First-principles data

Crystal & Symmetry & System & Theory & Remark & Result \\
\hline
Pr2SiO4(CN2) & P-1 & Ca on Pr's site & r²SCAN, against HSE06's band edges & 4f levels left out & ionisation energy of the defect's deepest level with respect to the closer band edge 0.94 eV; acceptor transition level relative to the valence band maximum 0.94 eV \\
Li5Pt2 & Cmmm & - & DFT-PBE & - & formation energy -0.45 eV per atom \\
TiGeSi & Cmcm & - & DFT-r2SCAN & - & formation energy -0.47 eV per atom \\
TlLaI4 & C2/m & - & DFT-HSE06 & - & calculated E_gap 2.67 eV \\
(11-20)-oriented hexagonal close-packed Y surface & - & - & DFT-r2SCAN & - & specific surface energy 1.08 J/m² \\
ZnTe–CdTe alloy (10% CdTe) doped with P to 10^17.05 cm⁻³, grown at 1000 °C, anion share 0 and a hydrogen partial pressure of 10^0 bar, with a post-growth anneal at 400 °C & - & - & our DFT code (r²SCAN) & in holes, at the solubility limit & log10 doping limit (cm⁻³) 20.31 \\
HF + CF₃COOH (T = 160 °C, p = 3000 Pa) & - & - & PySCF (B3LYP, small basis) & the pressure is the additive's, beside 1,000 Pa of HF & fraction of the nitride etch rate due to the additive 0.99; transition state energy on oxide with the additive 0.11 eV; log₁₀[ER_nitride/(nm/min)] -0.91; log10 of the selectivity ratio in favor of nitride 4.97 \\
Hf2Si & I4/mcm & (211) surface & DFT-r2SCAN & - & specific surface energy 2.27 J/m² \\
LiZn2GaO4 & Cmc21 & - & DFT-r2SCAN & - & cell volume per atom 11.2 Å3/atom \\
Al2O3: α-Al2O3 with 1 Hf, 2 O and 1 H added, and 1 Al removed, in charge state +2, structure a34bf8 & - & - & our DFT code (PBEsol) & - & E − E_initial 1.24 eV \\
Pd2In3Sn & Pn-3m & - & DFT-r2SCAN & - & volumetric mass density 8.54 g/cm³; formation energy ΔEcp relative to the most competing phases 2 meV/atom; energy of cohesion 3.56 eV per atom; N(EF) 0.39 per eV per atom \\
CeFe2Ge2 & I4/mmm & - & DFT-r2SCAN & - & volumetric mass density 7.49 g/cm³; formation energy ΔEcp relative to the most competing phases 2 meV/atom; energy of cohesion 4.66 eV per atom; N(EF) 0.39 per eV per atom \\
SnS with dopant densities of 10^19.95 cm⁻³ for Na and 10^19.8 cm⁻³ for Sb after growth at 375 °C with anion share 1 & - & - & VASP (PBEsol with hybrid band edges) & in holes, at the solubility limit & log10 doping limit (cm⁻³) 19.83 \\
KZr2S2 & P-3m1 & - & DFT-r2SCAN & - & formation energy -1.26 eV per atom \\
TiV3MoAs4 & Cm & - & DFT-PBEsol & - & formation energy -0.60 eV per atom \\
Sc3AlO6 & R-3 & - & DFT-r2SCAN & - & ε_static (polaron model input) 13.2; mode-averaged longitudinal polar-optical phonon energy 90 meV \\